DFT results

BiPd₈Sn₂ in C2/m was studied in r²SCAN, where its shortest Sn nearest-neighbour distance equals 2.666 Å and its longest Sn–neighbour distance in the first coordination sphere equals 2.760 Å.

Pb₃S₄Sn in C2/c (-1% uniaxial strain parallel to [001]) was studied in HSE06 (remark: doubtful: the cell may not be fully relaxed), where its shortest Sn nearest-neighbour distance equals 2.886 Å and its longest Sn–neighbour distance in the first coordination sphere equals 2.966 Å.

Within HSE06, P₈SiSn₃Zn₄ in C2 is found to have a shortest Sn nearest-neighbour distance of 2.483 Å and a longest Sn–neighbour distance in the first coordination sphere of 2.528 Å.

Within HSE06, Sn3Pb3S2Te4 in Pm is found to have a shortest Sn nearest-neighbour distance of 2.677 Å and a longest Sn–neighbour distance in the first coordination sphere of 3.534 Å.

Within r2SCAN+rVV10, TiSnPtTe6 in Cm is found to have a shortest Sn nearest-neighbour distance of 2.892 Å and a longest Sn–neighbour distance in the first coordination sphere of 2.960 Å.

O₉Pb₃SnTi₂ in Cm was studied in r²SCAN, where its shortest Sn nearest-neighbour distance equals 2.007 Å and its longest Sn–neighbour distance in the first coordination sphere equals 2.163 Å.

S₂Se₂Sn₇Te₃ in C2/m was studied in PBEsol, where its shortest Sn nearest-neighbour distance equals 2.859 Å and its longest Sn–neighbour distance in the first coordination sphere equals 3.151 Å.